Computed values

At the PBE+U level, Li2VOF4 in Cmcm shows a net moment of 0.12 μB per atom.
According to PBE, Co2Ni3Cu2 in R3m (-3% biaxial strain in the (0001) plane) has a net moment of 0.70 μB per atom.
According to PBE, V5Fe5Si6 in Amm2 has a net moment of 0.37 μB per atom.
According to PBE, Co3NZn in Pm-3m (FM spin arrangement) has a net moment of 0.59 μB per atom.